Simulation summary

| Formula | Symmetry | System | Method | Result |
|---|---|---|---|---|
| Hg2CdTe3 | I4/mmm | - | MS-PBEl | electronic density of states near the Fermi level (within about 0.2 eV) 0.504 states/eV per atom |
| AlHf<sub>2</sub>N<sub>5</sub>TiW | Imm2 | +1% uniaxial deformation along [010] | PBEsol | electronic density of states near the Fermi level (within about 0.2 eV) 0.385 states/eV per atom; elastic strain energy 1.774 meV per atom; applied uniaxial stress (σ > 0 for tension) 5.423 GPa |